Simulation summary

Task: estimate the rev-vdW-DF2 result for F adatom on Al/Rh-terminated RhAl(110).
Answer: nearest-neighbour F_ads–Al_surf distance 1.70 Å

Task: estimate the B2GP-PLYP-D3(BJ)//ωB97X-D3(BJ) result for the gas-phase electron-impact dissociative ionization Co(SiH3)(CO) + e⁻ → SiH3⁺ + Co(CO) + 2e⁻ (remark: not checked against measurements).
Answer: minimum energy thermochemically required for the reaction at 0 K 10.93 eV